When tetragonal (P42/nmc) Hf0.5Zr0.5O2 with Al on 3.12% of the cation sites and P on 3.12% of the cation sites (stress-free, one quasi-random Hf15Zr15AlPO64 cell) is calculated with DFT-HSE06 (remark: the same calculation in r2SCAN+rVV10 missed its lab check; the tetragonal cell is distorted, and is tetragonal only on average; the cell is held, and may deform if free), the mean strain-clamped static permittivity, electronic plus ionic is 39.4, the minimum principal static dielectric constant (clamped, constant strain) is 21.6, the intermediate principal static dielectric constant at constant strain is 46.2 and the largest principal static ε_r at constant strain is 50.4.
We ran DFT (LDA) on a rutile cell of 16 TiO2 formula units with 1 Ti replaced with Y and 1 Li inserted interstitially (most stable of the configurations considered, sp. gr. P1, a ≤ b (ideal rutile axes), single domain at 0 K, cell fixed at its stress-free shape and volume) (remark: the same calculation in r2SCAN+rVV10 missed its lab check; the rutile cell can't hold a distortion that may lower it; undoped rutile TiO2 comes out much too soft) and found that its mean zero-frequency dielectric permittivity ε(0) is 160, its static dielectric tensor component ε_aa is 133, its b-axis static k value is 147 and its static relative permittivity along the c axis is 201.
When tetragonal (P42/nmc) Hf0.25Zr0.75O2 with Si on 6.25% of the cation sites (stress-free, one quasi-random Zr23Hf7Si2O64 cell) is calculated with DFT-HSE06 (remark: the same calculation in r2SCAN+rVV10 missed its lab check; the tetragonal cell is distorted, and is tetragonal only on average), the mean strain-clamped static permittivity, electronic plus ionic is 48.6, the minimum principal static dielectric constant (clamped, constant strain) is 20.0, the intermediate principal static dielectric constant at constant strain is 49.1 and the largest principal static ε_r at constant strain is 76.7.
We ran DFT (LDA) on rock-salt MgO with 4 Cd for Mg in 16 formula units (one quasi-random cell, stress-free, space group P1, pseudocubic axes a ≤ b ≤ c, single domain at 0 K and fixed strain) (remark: the same calculation in r2SCAN+rVV10 missed its lab check; r2SCAN+rVV10 misses the rise in permittivity seen in real (Be,Mg)O films) and found that its mean zero-frequency dielectric permittivity ε(0) is 14.3, its static dielectric tensor component ε_aa is 13.9, its b-axis static k value is 14.5 and its static relative permittivity along the c axis is 14.6.
When P42/nmc tetragonal HfO2:(Y,H), Y on 6.25% of cation sites, H on 3.12% of anion sites (cell and ions relaxed to zero stress, single Hf30Y2O62H2 SQS cell) is calculated with DFT (LDA) (remark: the same calculation in r2SCAN+rVV10 missed its lab check; linear only in small fields), the mean strain-clamped static permittivity, electronic plus ionic is 46.1, the minimum principal static dielectric constant (clamped, constant strain) is 20.1, the intermediate principal static dielectric constant at constant strain is 54.9 and the largest principal static ε_r at constant strain is 63.3.
We ran r²SCAN+rVV10 with PBEsol's Born charges and ε∞ on PbTiO3 (perovskite) ((111) film at -2% biaxial strain, space group P1, pseudocubic axes a ≤ b ≤ c, single domain at 0 K and fixed strain) (remark: this method missed its lab check; functionals give different space groups; the cell is polar, so this may be a frozen ferroelectric's response; one mode may be slightly unstable) and found that its mean zero-frequency dielectric permittivity ε(0) is 178, its out-of-plane static κ is 73.6, its static dielectric tensor component ε_aa is 232, its b-axis static k value is 214 and its static relative permittivity along the c axis is 87.1.
When polar o-Hf0.5Zr0.5O2 co-doped with cation-site La (6.25%) and anion-site Cl (3.12%) (cell and ions relaxed to zero stress, single Hf15Zr15La2O62Cl2 SQS cell) is calculated with DFT-PBEsol, the mean strain-clamped static permittivity, electronic plus ionic is 25.1, the low-frequency dielectric constant along [100], the long axis, at constant strain is 22.6, the static relative permittivity ε_r along the b axis at constant strain is 26.5 and the static dielectric constant along the polar c axis at fixed strain is 26.2.
We ran r²SCAN+rVV10 with PBEsol's Born charges and ε∞ on Ruddlesden-Popper Ba4Ti3O10 ((001) film at +2% biaxial strain, space group Fmm2, the ideal Ruddlesden-Popper cell's axes a ≤ b, single domain at 0 K and fixed strain) (remark: this method missed its lab check) and found that its mean zero-frequency dielectric permittivity ε(0) is 28.9, its out-of-plane static κ is 28.7, its static dielectric tensor component ε_aa is 29.1, its b-axis static k value is 29.1 and its static relative permittivity along the c axis is 28.7.
We ran r²SCAN+rVV10 with PBEsol's Born charges and ε∞ on perovskite BaTiO3 with 1 In for Ti and 1 F for O in 8 formula units (lowest arrangement found, stress-free, space group P1, pseudocubic axes a ≤ b ≤ c, single domain at 0 K and fixed strain) (remark: this method missed its lab check; the cell is polar, so this may be a frozen ferroelectric's response) and found that its mean zero-frequency dielectric permittivity ε(0) is 34.8, its static dielectric tensor component ε_aa is 41.4, its b-axis static k value is 30.7 and its static relative permittivity along the c axis is 32.3.
We ran DFT-PBEsol on KNbO3 (perovskite) ((111) film, in-plane biaxial strain of 0%, s.g. Cm, pseudocubic lattice vectors a ≤ b ≤ c, one domain, T = 0 K, at fixed strain) (remark: the same calculation in r2SCAN+rVV10 missed its lab check; functionals give different space groups; the cell is polar, so this may be a frozen ferroelectric's response) and found that its mean zero-frequency dielectric permittivity ε(0) is 46.4, its out-of-plane static κ is 52.4, its static dielectric tensor component ε_aa is 54.2, its b-axis static k value is 42.5 and its static relative permittivity along the c axis is 42.5.
When m-HfO2 (P21/c) with 3.12% Se on the anion sublattice (no external stress, supercell composition Hf32O62Se2) is calculated with DFT-r2SCAN, the mean strain-clamped static permittivity, electronic plus ionic is 19.5, the minimum principal static dielectric constant (clamped, constant strain) is 16.1, the intermediate principal static dielectric constant at constant strain is 19.8 and the largest principal static ε_r at constant strain is 22.6.
We ran DFT (LDA) on P42/nmc tetragonal HfO2, Tb on 6.25% of cation sites, compensating O vacancies on 1.56% of O sites (cell and ions relaxed to zero stress, single Hf30Tb2O63 SQS cell) (remark: the same calculation in r2SCAN+rVV10 missed its lab check; functionals disagree widely) and found that its mean strain-clamped static permittivity, electronic plus ionic is 42.1, its minimum principal static dielectric constant (clamped, constant strain) is 22.1, its intermediate principal static dielectric constant at constant strain is 47.3 and its largest principal static ε_r at constant strain is 56.9.